Calculated properties

- Fe$_{2}$Mg$_{7}$O$_{9}$ [C2/m]: r2SCAN+U ΔE$_{f}$ -2.68 eV atom⁻¹
- RhZn$_{5}$Hg$_{12}$O$_{18}$ [Cm]: DFT-r2SCAN total magnetic moment per atom 0.00 μ_B/atom
- AcBaSiO$_{3}$N [P2$_{1}$/c]: DFT-r2SCAN compression modulus 104 GPa
- Ir$_{3}$Pd$_{2}$Hg$_{3}$Te$_{6}$ [Cmcm]: DFT-PBEsol computed bandgap 0.00 eV